Calculated properties

compound & symmetry & theory & magnetic moment [μB per atom] \\
\hline
Ti$_{2}$NbCu intermetallic & P4/mmm & r2SCAN & 0.0 \\
Cs2NbCl4F2 & I4/mmm & r2SCAN+rVV10 & 0.0 \\